Simulation summary

Compound, Case, Theory, Result
dication [Ni(C3H4N2)2(H2O)4]²⁺ in water, "octahedral, triplet, ligand bound by 2 ring N, protonated at ring N ×2; ligand, in any protonation state: imidazole", ωB97M-V/SMD//B3LYP-D4 with no outer waters, orbital energy of the HOMO -9.182 eV; E_LUMO (possibly a diffuse state) 0.516 eV; solvation energy from a continuum solvent model -760.2 kJ mol⁻¹; molecular dipole moment referenced to the center of mass 4.43 D
[Ir(OH)6]³⁻ dissolved in water, "octahedral, S = 0", ωB97M-V/SMD//B3LYP-D4 with no outer waters, orbital energy of the HOMO -6.856 eV; E_LUMO (possibly a diffuse state) 1.058 eV; solvation energy from a continuum solvent model -1955.5 kJ mol⁻¹; molecular dipole moment referenced to the center of mass 0.01 D
[Ga(C2H3N3)(H2O)5]³⁺ complex in water, "octahedral, singlet, ligand bound by 1 ring N, protonated at ring N; ligand, in any protonation state: 1,2,3-triazole", ωB97M-V/SMD//B3LYP-D4 with no outer waters, orbital energy of the HOMO -10.753 eV; E_LUMO (possibly a diffuse state) 0.151 eV; solvation energy from a continuum solvent model -1820.7 kJ mol⁻¹; molecular dipole moment referenced to the center of mass 9.34 D
uncharged aqueous species [WOCl2(OH)(H2O)2], "spin doublet, distorted octahedral coordination", ωB97M-V/SMD//B3LYP-D4 with no outer waters, orbital energy of the HOMO -8.413 eV; E_LUMO (possibly a diffuse state) -0.200 eV; solvation energy from a continuum solvent model -140.2 kJ mol⁻¹; molecular electric dipole moment 13.52 D
[Ru(OH)(H2O)5]+ (solvent: water), "octahedral, S = 0", ωB97M-V/SMD//B3LYP-D4 with no outer waters, orbital energy of the HOMO -7.469 eV; E_LUMO (possibly a diffuse state) 0.430 eV; solvation energy from a continuum solvent model -342.8 kJ mol⁻¹; molecular dipole moment referenced to the center of mass 5.68 D
uncharged aqueous species [Au(C3H4N2)(OH)], "linear, singlet, ligand bound by 1 ring N, protonated at ring N; ligand, in any protonation state: pyrazole", ωB97M-V/SMD//B3LYP-D4 with no outer waters, orbital energy of the HOMO -9.494 eV; E_LUMO (possibly a diffuse state) 1.089 eV; solvation energy from a continuum solvent model -81.9 kJ mol⁻¹; molecular electric dipole moment 11.43 D
C2H6NO2⁺(aq), "singlet, protonated at O on N, amide N and carbonyl O; ligand, in any protonation state: acetohydroxamate", ωB97M-V/SMD//B3LYP-D4 with no outer waters, orbital energy of the HOMO -11.565 eV; E_LUMO (possibly a diffuse state) 0.845 eV; solvation energy from a continuum solvent model -286.2 kJ mol⁻¹; molecular dipole moment referenced to the center of mass 3.26 D
[Sn(NH3)(OH)(H2O)3]+ (solvent: water), "roughly square pyramidal, singlet", ωB97M-V/SMD//B3LYP-D4 with no outer waters, orbital energy of the HOMO -9.236 eV; E_LUMO (possibly a diffuse state) 0.662 eV; solvation energy from a continuum solvent model -312.0 kJ mol⁻¹; molecular dipole moment referenced to the center of mass 5.28 D
uncharged aqueous species [Si(C4H4O5)(OH)2(H2O)], "trigonal bipyramidal, singlet, ligand bound by 1 alcohol O and 1 carboxyl O, protonated at carboxyl O; ligand, in any protonation state: L-malate", ωB97M-V/SMD//B3LYP-D4 with no outer waters, orbital energy of the HOMO -10.421 eV; E_LUMO (possibly a diffuse state) 0.622 eV; solvation energy from a continuum solvent model -184.2 kJ mol⁻¹; molecular electric dipole moment 15.77 D
[Sn(OH)3(H2O)3]+ (solvent: water), "octahedral, S = 0", ωB97M-V/SMD//B3LYP-D4 with no outer waters, orbital energy of the HOMO -11.311 eV; E_LUMO (possibly a diffuse state) 0.005 eV; solvation energy from a continuum solvent model -367.6 kJ mol⁻¹; molecular dipole moment referenced to the center of mass 7.59 D
[Fe(C5H7O2)(OH)(H2O)3]+ (solvent: water), "octahedral, sextet, ligand bound by 2 carbonyl O; ligand, in any protonation state: acetylacetonate", ωB97M-V/SMD//B3LYP-D4 with no outer waters, orbital energy of the HOMO -9.149 eV; E_LUMO (possibly a diffuse state) -1.157 eV; solvation energy from a continuum solvent model -286.8 kJ mol⁻¹; molecular dipole moment referenced to the center of mass 7.61 D
[WO2(C4H4O6)(OH)]- in aqueous media, "distorted octahedral, singlet, ligand bound by 1 alcohol O and 2 carboxyl O, protonated at alcohol O and carboxyl O; ligand, in any protonation state: L-tartrate", ωB97M-V/SMD//B3LYP-D4 with no outer waters, orbital energy of the HOMO -9.930 eV; E_LUMO (possibly a diffuse state) 0.852 eV; solvation energy from a continuum solvent model -288.2 kJ mol⁻¹; molecular dipole moment referenced to the center of mass 8.99 D
[Al(C2H6O2)(H2O)5]³⁺ complex in water, "octahedral, singlet, ligand bound by 1 alcohol OH, protonated at alcohol O and coordinated alcohol O; ligand, in any protonation state: ethylene glycol", ωB97M-V/SMD//B3LYP-D4 with no outer waters, orbital energy of the HOMO -11.250 eV; E_LUMO (possibly a diffuse state) 0.267 eV; solvation energy from a continuum solvent model -1833.1 kJ mol⁻¹; molecular dipole moment referenced to the center of mass 6.48 D
CH4N2S(aq), "singlet; ligand, in any protonation state: thiourea", ωB97M-V/SMD//B3LYP-D4 with no outer waters, orbital energy of the HOMO -8.419 eV; E_LUMO (possibly a diffuse state) 1.038 eV; solvation energy from a continuum solvent model -62.2 kJ mol⁻¹; molecular electric dipole moment 8.15 D
[FeCl4]- in aqueous media, "tetrahedral, sextet", ωB97M-V/SMD//B3LYP-D4 with no outer waters, orbital energy of the HOMO -10.354 eV; E_LUMO (possibly a diffuse state) -1.303 eV; solvation energy from a continuum solvent model -172.8 kJ mol⁻¹; molecular dipole moment referenced to the center of mass 0.01 D
[MnCl(H2O)5]+ (solvent: water), "octahedral, S = 5/2", ωB97M-V/SMD//B3LYP-D4 with no outer waters, orbital energy of the HOMO -9.192 eV; E_LUMO (possibly a diffuse state) 0.367 eV; solvation energy from a continuum solvent model -386.9 kJ mol⁻¹; molecular dipole moment referenced to the center of mass 15.84 D